Computed values

## Sr7Nb6O21 in R-3, rhombohedral, hydrogen in an interstitial position (H_i)
PBEsol results
interstitial hydrogen binding energy: -0.45 eV
V(host + one H atom) − V(host): -0.6 Å^3
Δμ_tot of the cell upon incorporation of a single H atom: 0.00 μB

## Hf2ZrNi4Si4 in Immm, orthorhombic, hydrogen in an interstitial position (H_i)
r2SCAN results
interstitial hydrogen binding energy: -0.59 eV
V(host + one H atom) − V(host): 2.1 Å^3
Δμ_tot of the cell upon incorporation of a single H atom: 0.00 μB